DFT results

HISS gives an O vacancy–NH complex near the amorphous SiO2/amorphous InGaZnO4 interface (model 2) (1.3 Å into the a-InGaZnO4 from interface 2) (remark: one site in one model; includes a wider rearrangement of the stack; an unsure charge correction; its depth differs with its charge; the same calculation in HSE06 missed its lab check) a +3/+2 trap level above the valence band edge of amorphous InGaZnO4 of 1.97 eV.